Calculated properties

| Compound | Space group | Case | Functional | Remark | Formation enthalpy [eV] |
|---|---|---|---|---|---|
| SnGeSi | P3m1 | neutral Sn vacancy defect (VSn) (next to 4 Ge), 24-atom supercell, elemental reference states | DFT-LDA | - | 2.44 |
| InGaS2 | R3m | neutral Ga-on-In antisite, 28-atom cell, from the pure elements | PBEsol+D3(BJ) | doubtful: it includes the strain energy of another functional's geometry | -0.29 |
| MoAl2 | P4/mmm | neutral Al-on-Mo antisite (AlMo), Al-rich environment, 36 atoms per supercell | r2SCAN meta-GGA | - | -0.56 |
| SnGe | P3m1 | neutral Ge vacancy (site 2 of 3), 24-atom cell, Ge-rich | DFT (PBEsol) | doubtful | 0.55 |